DFT results

Crystal  Space group  Case  Method  Remark  Result  observed
Hf3Zr3AlSn  No. 148  2 + 2 superlattice  PET-OMat-S (machine-learned potential)  -  VRH shear modulus G 44.49 GPa; Hill Young's modulus EH 116.0 GPa; ν_VRH 0.303; polycrystalline longitudinal sound velocity 4.135 km/s; transverse elastic wave velocity in the polycrystal 2.197 km/s; θD from elastic constants 262.9 K  -
In2PAs  P-4m2  -  PBEsol+D3(BJ)  -  VRH shear modulus G 29.18 GPa; Hill Young's modulus EH 75.98 GPa; elastic modulus C11 110.2 GPa; elastic modulus C12 30.64 GPa; elastic modulus C13 51.11 GPa; elastic modulus C33 88.31 GPa  -
Ta3Nb3As2P4  No. 44  1 + 1 superlattice  SevenNet-0 (machine-learned potential)  -  VRH shear modulus G 61.20 GPa; Hill Young's modulus EH 164.0 GPa; ω_max(Γ) of the simulation cell 337.0 cm⁻¹; ν_VRH 0.340; polycrystalline longitudinal sound velocity 5.287 km/s; transverse elastic wave velocity in the polycrystal 2.603 km/s  -
CoPt  No. 129  2 + 2 superlattice  EAM (force field)  -  VRH shear modulus G 66.15 GPa; Hill Young's modulus EH 180.2 GPa; ν_VRH 0.362; polycrystalline longitudinal sound velocity 4.331 km/s; transverse elastic wave velocity in the polycrystal 2.013 km/s; θD from elastic constants 287.6 K  CoPt (phase not stated): Young's modulus = 196.13 GPa (tempered after quenching, partly ordered)
In3GaTeSeS2  No. 156  1 + 1 superlattice  PET-OMat-S+D3(BJ) (machine-learned potential)  -  VRH shear modulus G 16.09 GPa; Hill Young's modulus EH 40.82 GPa; elastic modulus C11 70.74 GPa; elastic modulus C12 23.59 GPa; elastic modulus C13 12.95 GPa; elastic modulus C33 38.85 GPa  -
AuAgInSn  No. 10  2 + 2 superlattice  MACE-MPA-0 (machine-learned potential)  doubtful: it relaxed to a cell whose proportions differ from the given one's by over 8%  VRH shear modulus G 8.37 GPa; Hill Young's modulus EH 23.67 GPa  -
WMoCo3Ni3  No. 156  2 + 2 superlattice  MACE-MPA-0 (machine-learned potential)  -  VRH shear modulus G 108.7 GPa; Hill Young's modulus EH 282.6 GPa  -
Ti2NbVCr2N6  No. 156  1 + 1 superlattice  PET-OMat-S (machine-learned potential)  -  VRH shear modulus G 122.3 GPa; Hill Young's modulus EH 316.4 GPa; ω_max(Γ) of the simulation cell 587.8 cm⁻¹; ν_VRH 0.293; polycrystalline longitudinal sound velocity 8.163 km/s; transverse elastic wave velocity in the polycrystal 4.416 km/s  -
Co2Ni2Si3Ge  No. 6  -  MACE-MPA-0 (machine-learned potential)  -  VRH shear modulus G 82.59 GPa; Hill Young's modulus EH 213.7 GPa; ω_max(Γ) of the simulation cell 364.0 cm⁻¹; ν_VRH 0.294; polycrystalline longitudinal sound velocity 6.507 km/s; transverse elastic wave velocity in the polycrystal 3.516 km/s  -
HfSeS  No. 156  1 + 1 superlattice  PET-OMAD-S+D3(BJ) (machine-learned potential)  -  VRH shear modulus G 32.15 GPa; Hill Young's modulus EH 77.74 GPa; ν_VRH 0.209  -
MnCo3  No. 25  -  PET-OMat-S (machine-learned potential)  -  VRH shear modulus G 103.2 GPa; Hill Young's modulus EH 249.9 GPa; ω_max(Γ) of the simulation cell 250.8 cm⁻¹  -
zinc-blende aluminum arsenide  No. 216  -  PBE+D3(BJ)  -  VRH shear modulus G 40.19 GPa; Hill Young's modulus EH 101.9 GPa; elastic modulus C11 109.1 GPa; elastic modulus C12 55.26 GPa; elastic modulus C44 52.61 GPa; ν_VRH 0.268  shear modulus = 42.4 GPa, Young's modulus = 116 GPa, C11 = 120.5 GPa (cubic, 298 K), C12 = 57.2 GPa (zinc blende, 300 K), C44 = 57.2 GPa (zinc blende, 300 K), Poisson's ratio = 0.3 (zincblende)
LaCoNiGe2  No. 123  2 + 2 superlattice  PET-OMat-S (machine-learned potential)  -  VRH shear modulus G 41.71 GPa; Hill Young's modulus EH 110.2 GPa; ν_VRH 0.321; polycrystalline longitudinal sound velocity 4.545 km/s; transverse elastic wave velocity in the polycrystal 2.333 km/s; θD from elastic constants 300.1 K  -
Ni7Si4  No. 187  -  MACE-MPA-0 (machine-learned potential)  -  VRH shear modulus G 60.62 GPa; Hill Young's modulus EH 163.5 GPa; elastic modulus C11 298.3 GPa; elastic modulus C12 197.8 GPa; elastic modulus C13 89.21 GPa; elastic modulus C33 287.3 GPa  -
Ga4AsPSb2  P-4m2  1 + 1 superlattice  PET-OMat-S+D3(BJ) (machine-learned potential)  -  VRH shear modulus G 35.09 GPa; Hill Young's modulus EH 88.00 GPa; elastic modulus C11 115.6 GPa; elastic modulus C12 22.06 GPa; elastic modulus C13 42.47 GPa; elastic modulus C33 91.39 GPa  -
Hf4CN  No. 119  -  MACE-MPA-0 (machine-learned potential)  -  VRH shear modulus G 90.70 GPa; Hill Young's modulus EH 231.1 GPa; elastic modulus C11 321.9 GPa; elastic modulus C12 117.0 GPa; elastic modulus C13 114.5 GPa; elastic modulus C33 221.5 GPa  -
Mn6InGaC2  No. 166  2 + 2 superlattice  PET-OMat-S (machine-learned potential)  -  VRH shear modulus G 67.15 GPa; Hill Young's modulus EH 171.9 GPa; ν_VRH 0.280; polycrystalline longitudinal sound velocity 5.327 km/s; transverse elastic wave velocity in the polycrystal 2.945 km/s; θD from elastic constants 432.2 K  -
Co3SiGe  No. 156  2 + 2 superlattice  PET-OMat-S (machine-learned potential)  -  VRH shear modulus G 59.32 GPa; Hill Young's modulus EH 159.9 GPa; ν_VRH 0.348; polycrystalline longitudinal sound velocity 5.862 km/s; transverse elastic wave velocity in the polycrystal 2.830 km/s; θD from elastic constants 408.7 K  -
MnCoPtNi  No. 123  -  PET-OMat-S (machine-learned potential)  -  VRH shear modulus G 90.02 GPa; Hill Young's modulus EH 228.7 GPa; elastic modulus C11 250.0 GPa; elastic modulus C12 138.0 GPa; elastic modulus C13 127.5 GPa; elastic modulus C33 213.0 GPa  -
Y2Fe2CuNi6Pt  No. 187  1 + 1 superlattice  MACE-MPA-0 (machine-learned potential)  -  VRH shear modulus G 65.25 GPa; Hill Young's modulus EH 171.4 GPa; elastic modulus C11 230.2 GPa; elastic modulus C12 109.0 GPa; elastic modulus C13 104.3 GPa; elastic modulus C33 288.3 GPa  -
FeCoB2  Pbcm  2 + 2 superlattice  PET-OMat-S (machine-learned potential)  not the ground state  VRH shear modulus G 130.2 GPa; Hill Young's modulus EH 336.6 GPa; ν_VRH 0.292; polycrystalline longitudinal sound velocity 7.858 km/s; transverse elastic wave velocity in the polycrystal 4.257 km/s; θD from elastic constants 710.7 K  -
Ga3PAsSb  No. 8  -  PET-MAD-S 1.6 (machine-learned potential)  -  VRH shear modulus G 39.28 GPa; Hill Young's modulus EH 97.30 GPa; ω_max(Γ) of the simulation cell 345.4 cm⁻¹  -
Ag5CuInSn  Pm  2 + 2 superlattice  PET-MAD-S 1.6 (machine-learned potential)  -  VRH shear modulus G 24.13 GPa; Hill Young's modulus EH 65.94 GPa  -
Pt2GeSi  Pmc21  -  MACE-MPA-0 (machine-learned potential)  -  VRH shear modulus G 52.49 GPa; Hill Young's modulus EH 142.5 GPa; ω_max(Γ) of the simulation cell 357.6 cm⁻¹; ν_VRH 0.357; polycrystalline longitudinal sound velocity 4.303 km/s; transverse elastic wave velocity in the polycrystal 2.028 km/s  -
zinc-blende aluminium phosphide  -  -  PBEsol  -  VRH shear modulus G 45.75 GPa; Hill Young's modulus EH 116.8 GPa; elastic modulus C11 128.0 GPa; elastic modulus C12 66.38 GPa; elastic modulus C44 59.66 GPa; ν_VRH 0.276  -
PdIr  No. 187  1 + 1 superlattice  PET-OMAD-S (machine-learned potential)  -  VRH shear modulus G 94.56 GPa; Hill Young's modulus EH 255.4 GPa; ω_max(Γ) of the simulation cell 216.3 cm⁻¹  -
In2Ga2P2BiSb  No. 156  1 + 1 superlattice  PET-MAD-S 1.6 (machine-learned potential)  -  VRH shear modulus G 20.76 GPa; Hill Young's modulus EH 54.35 GPa; elastic modulus C11 67.66 GPa; elastic modulus C12 32.12 GPa; elastic modulus C13 32.81 GPa; elastic modulus C33 104.0 GPa  -
InGaAl2O6  Cm  1 + 1 superlattice  SevenNet-0 (machine-learned potential)  -  VRH shear modulus G 64.32 GPa; Hill Young's modulus EH 168.9 GPa; ω_max(Γ) of the simulation cell 751.7 cm⁻¹; ν_VRH 0.313; polycrystalline longitudinal sound velocity 6.902 km/s; transverse elastic wave velocity in the polycrystal 3.598 km/s  -
Li2NaSi  I4/mmm  -  PET-MAD-S 1.6 (machine-learned potential)  -  VRH shear modulus G 22.55 GPa; Hill Young's modulus EH 54.45 GPa; ω_max(Γ) of the simulation cell 366.1 cm⁻¹; ν_VRH 0.207; polycrystalline longitudinal sound velocity 6.226 km/s; transverse elastic wave velocity in the polycrystal 3.783 km/s  -
Ti2TaVMo2  No. 51  2 + 2 superlattice  PET-OMAD-S (machine-learned potential)  -  VRH shear modulus G 51.70 GPa; Hill Young's modulus EH 140.9 GPa; ν_VRH 0.363; polycrystalline longitudinal sound velocity 5.162 km/s; transverse elastic wave velocity in the polycrystal 2.396 km/s; θD from elastic constants 319.0 K  -
TaNbC2  No. 164  -  SevenNet-0 (machine-learned potential)  -  VRH shear modulus G 87.34 GPa; Hill Young's modulus EH 239.3 GPa; elastic modulus C11 413.6 GPa; elastic modulus C12 277.9 GPa; elastic modulus C13 235.4 GPa; elastic modulus C33 434.6 GPa  -
Ba2AgAuBi2  No. 164  2 + 2 superlattice  PET-OMAD-S (machine-learned potential)  -  VRH shear modulus G 22.96 GPa; Hill Young's modulus EH 57.43 GPa; ν_VRH 0.251; polycrystalline longitudinal sound velocity 2.826 km/s; transverse elastic wave velocity in the polycrystal 1.630 km/s; θD from elastic constants 169.8 K  -